At the r2SCAN and r2SCAN+rVV10 level, InAlSeS2 (space group Cmc21) (remark: signs depend on the cell's orientation) shows an electro-optical coefficient r23 of -2.40 pm/V, an electro-optical coefficient r33 of -1.38 pm/V, an electro-optical coefficient r13 of -1.27 pm/V, an electro-optical coefficient r42 of -0.39 pm/V and an electro-optical coefficient r51 of -0.01 pm/V.